{"compound": "gaseous POI", "system": "name: iodooxophosphorus", "method": "binary-encounter-Bethe (BEB) theory on G0W0 levels//ωB97X-D3(BJ)", "remark": "not checked against measurements", "total ionisation cross section σ_ion for 12 eV electrons [Å²]": 0.766, "total ionisation cross section σ_ion for 15 eV electrons [Å²]": 2.21, "total ionisation cross section σ_ion for 20 eV electrons [Å²]": 4.57, "total ionisation cross section σ_ion for 30 eV electrons [Å²]": 7.58, "total ionisation cross section σ_ion for 50 eV electrons [Å²]": 9.66, "total ionisation cross section σ_ion for 70 eV electrons [Å²]": 9.88}
{"compound": "gaseous CoO(OH)2", "system": "name: dihydroxooxocobalt", "method": "binary-encounter-Bethe (BEB) theory on Hartree-Fock orbitals with an ωB97M-V threshold", "remark": "not checked against measurements; its ionization threshold is unsure; Hartree-Fock's electronic state differs from DFT's, so it's rougher", "total ionisation cross section σ_ion for 12 eV electrons [Å²]": 0.0241}
{"compound": "gaseous HfCl3I", "system": "name: trichloroiodohafnium", "method": "binary-encounter-Bethe (BEB) theory on G0W0 levels//ωB97X-D3(BJ)", "remark": "not checked against measurements", "total ionisation cross section σ_ion for 12 eV electrons [Å²]": 0.540, "total ionisation cross section σ_ion for 15 eV electrons [Å²]": 3.41, "total ionisation cross section σ_ion for 20 eV electrons [Å²]": 8.44, "total ionisation cross section σ_ion for 30 eV electrons [Å²]": 14.5, "total ionisation cross section σ_ion for 50 eV electrons [Å²]": 18.7, "total ionisation cross section σ_ion for 70 eV electrons [Å²]": 19.1}
{"compound": "gaseous RuO3F", "system": "name: fluorotrioxoruthenium", "method": "binary-encounter-Bethe (BEB) theory on Hartree-Fock orbitals with an ωB97M-V threshold", "remark": "not checked against measurements; its ionization threshold is unsure", "total ionisation cross section σ_ion for 12 eV electrons [Å²]": 0.0578, "total ionisation cross section σ_ion for 15 eV electrons [Å²]": 0.314, "total ionisation cross section σ_ion for 20 eV electrons [Å²]": 1.25}
{"compound": "gaseous W(CF3)Cl5", "system": "name: pentachloro(trifluoromethyl)tungsten", "method": "binary-encounter-Bethe (BEB) theory on G0W0 levels//ωB97X-D3(BJ)", "remark": "not checked against measurements", "total ionisation cross section σ_ion for 12 eV electrons [Å²]": 0.261, "total ionisation cross section σ_ion for 15 eV electrons [Å²]": 2.67, "total ionisation cross section σ_ion for 20 eV electrons [Å²]": 8.30, "total ionisation cross section σ_ion for 30 eV electrons [Å²]": 16.6, "total ionisation cross section σ_ion for 50 eV electrons [Å²]": 23.8, "total ionisation cross section σ_ion for 70 eV electrons [Å²]": 25.7}
{"compound": "gaseous AlF2Br", "system": "name: bromodifluoroaluminium", "method": "binary-encounter-Bethe (BEB) theory on G0W0 levels//ωB97X-D3(BJ)", "remark": "not checked against measurements", "total ionisation cross section σ_ion for 12 eV electrons [Å²]": 0.0156, "total ionisation cross section σ_ion for 15 eV electrons [Å²]": 0.769, "total ionisation cross section σ_ion for 20 eV electrons [Å²]": 2.54, "total ionisation cross section σ_ion for 30 eV electrons [Å²]": 5.25, "total ionisation cross section σ_ion for 50 eV electrons [Å²]": 7.58, "total ionisation cross section σ_ion for 70 eV electrons [Å²]": 8.21}
{"compound": "gaseous GeCl3(OAc)", "system": "name: (acetato)trichlorogermane", "method": "binary-encounter-Bethe (BEB) theory on G0W0 levels//ωB97X-D3(BJ)", "remark": "not checked against measurements", "total ionisation cross section σ_ion for 12 eV electrons [Å²]": 0.0516, "total ionisation cross section σ_ion for 15 eV electrons [Å²]": 1.81, "total ionisation cross section σ_ion for 20 eV electrons [Å²]": 6.27, "total ionisation cross section σ_ion for 30 eV electrons [Å²]": 12.9, "total ionisation cross section σ_ion for 50 eV electrons [Å²]": 18.6, "total ionisation cross section σ_ion for 70 eV electrons [Å²]": 19.9}
{"compound": "gaseous SnCl3(hfac)", "system": "name: trichloro(hexafluoroacetylacetonato)tin", "method": "binary-encounter-Bethe (BEB) theory on Hartree-Fock orbitals with an ωB97M-V threshold", "remark": "not checked against measurements", "total ionisation cross section σ_ion for 12 eV electrons [Å²]": 0.132, "total ionisation cross section σ_ion for 15 eV electrons [Å²]": 1.53, "total ionisation cross section σ_ion for 20 eV electrons [Å²]": 5.46, "total ionisation cross section σ_ion for 30 eV electrons [Å²]": 13.3, "total ionisation cross section σ_ion for 50 eV electrons [Å²]": 21.6, "total ionisation cross section σ_ion for 70 eV electrons [Å²]": 24.6}
{"compound": "gaseous SbFCl2", "system": "name: dichlorofluoroantimony", "method": "binary-encounter-Bethe (BEB) theory on G0W0 levels//ωB97X-D3(BJ)", "remark": "not checked against measurements", "total ionisation cross section σ_ion for 12 eV electrons [Å²]": 0.103, "total ionisation cross section σ_ion for 15 eV electrons [Å²]": 1.42, "total ionisation cross section σ_ion for 20 eV electrons [Å²]": 4.15, "total ionisation cross section σ_ion for 30 eV electrons [Å²]": 7.92, "total ionisation cross section σ_ion for 50 eV electrons [Å²]": 11.0, "total ionisation cross section σ_ion for 70 eV electrons [Å²]": 11.6}
{"compound": "gaseous TiH3Cl", "system": "name: chlorotrihydridotitanium", "method": "binary-encounter-Bethe (BEB) theory on G0W0 levels//ωB97X-D3(BJ)", "remark": "not checked against measurements", "total ionisation cross section σ_ion for 12 eV electrons [Å²]": 0.0629, "total ionisation cross section σ_ion for 15 eV electrons [Å²]": 1.36, "total ionisation cross section σ_ion for 20 eV electrons [Å²]": 3.57, "total ionisation cross section σ_ion for 30 eV electrons [Å²]": 6.25, "total ionisation cross section σ_ion for 50 eV electrons [Å²]": 8.14, "total ionisation cross section σ_ion for 70 eV electrons [Å²]": 8.48}
{"compound": "gaseous LaCl2(NCO)", "system": "name: dichloro(isocyanato)lanthanum", "method": "binary-encounter-Bethe (BEB) theory on G0W0 levels//ωB97X-D3(BJ)", "remark": "not checked against measurements", "total ionisation cross section σ_ion for 12 eV electrons [Å²]": 0.361, "total ionisation cross section σ_ion for 15 eV electrons [Å²]": 2.73, "total ionisation cross section σ_ion for 20 eV electrons [Å²]": 6.61, "total ionisation cross section σ_ion for 30 eV electrons [Å²]": 11.7, "total ionisation cross section σ_ion for 50 eV electrons [Å²]": 16.0, "total ionisation cross section σ_ion for 70 eV electrons [Å²]": 16.9}
{"compound": "gaseous WF6(thf)", "system": "name: hexafluoro(tetrahydrofuran)tungsten", "method": "binary-encounter-Bethe (BEB) theory on G0W0 levels//ωB97X-D3(BJ)", "remark": "not checked against measurements", "total ionisation cross section σ_ion for 12 eV electrons [Å²]": 0.0325, "total ionisation cross section σ_ion for 15 eV electrons [Å²]": 0.716, "total ionisation cross section σ_ion for 20 eV electrons [Å²]": 4.56, "total ionisation cross section σ_ion for 30 eV electrons [Å²]": 11.9, "total ionisation cross section σ_ion for 50 eV electrons [Å²]": 19.3, "total ionisation cross section σ_ion for 70 eV electrons [Å²]": 22.0}
{"compound": "gaseous YCl3(thf)", "system": "name: trichloro(tetrahydrofuran)yttrium", "method": "binary-encounter-Bethe (BEB) theory on G0W0 levels//ωB97X-D3(BJ)", "remark": "not checked against measurements", "total ionisation cross section σ_ion for 12 eV electrons [Å²]": 0.670, "total ionisation cross section σ_ion for 15 eV electrons [Å²]": 4.20, "total ionisation cross section σ_ion for 20 eV electrons [Å²]": 10.2, "total ionisation cross section σ_ion for 30 eV electrons [Å²]": 18.6, "total ionisation cross section σ_ion for 50 eV electrons [Å²]": 25.3, "total ionisation cross section σ_ion for 70 eV electrons [Å²]": 26.7}
{"compound": "gaseous InH2Cl", "system": "name: chlorodihydridoindium", "method": "binary-encounter-Bethe (BEB) theory on G0W0 levels//ωB97X-D3(BJ)", "remark": "not checked against measurements", "total ionisation cross section σ_ion for 12 eV electrons [Å²]": 0.243, "total ionisation cross section σ_ion for 15 eV electrons [Å²]": 1.60, "total ionisation cross section σ_ion for 20 eV electrons [Å²]": 3.72, "total ionisation cross section σ_ion for 30 eV electrons [Å²]": 6.29, "total ionisation cross section σ_ion for 50 eV electrons [Å²]": 8.34, "total ionisation cross section σ_ion for 70 eV electrons [Å²]": 8.69}
{"compound": "gaseous FeOCl", "system": "name: chlorooxoiron", "method": "binary-encounter-Bethe (BEB) theory on G0W0 levels//ωB97X-D3(BJ)", "remark": "not checked against measurements; a ground state's spin is unsure", "total ionisation cross section σ_ion for 12 eV electrons [Å²]": 0.0912, "total ionisation cross section σ_ion for 15 eV electrons [Å²]": 1.05, "total ionisation cross section σ_ion for 20 eV electrons [Å²]": 2.77, "total ionisation cross section σ_ion for 30 eV electrons [Å²]": 5.16, "total ionisation cross section σ_ion for 50 eV electrons [Å²]": 7.38, "total ionisation cross section σ_ion for 70 eV electrons [Å²]": 8.04}
{"compound": "gaseous CCl4", "system": "name: carbon tetrachloride", "method": "binary-encounter-Bethe (BEB) theory on G0W0 levels//ωB97X-D3(BJ)", "remark": "not checked against measurements", "total ionisation cross section σ_ion for 12 eV electrons [Å²]": 0.0781, "total ionisation cross section σ_ion for 15 eV electrons [Å²]": 1.82, "total ionisation cross section σ_ion for 20 eV electrons [Å²]": 5.31, "total ionisation cross section σ_ion for 30 eV electrons [Å²]": 10.3, "total ionisation cross section σ_ion for 50 eV electrons [Å²]": 14.3, "total ionisation cross section σ_ion for 70 eV electrons [Å²]": 15.0}